Formula & Space group & Theory & Remark & Result \\
\hline
AgInTe & Pnma & r2SCAN & without LO-TO splitting & top zone-centre optical mode 149 cm-1 \\
Li$_{5}$Pt$_{3}$Sb$_{3}$ & P3m1, trigonal & r2SCAN & - & ΔH$_{f}$ -0.7 eV per atom \\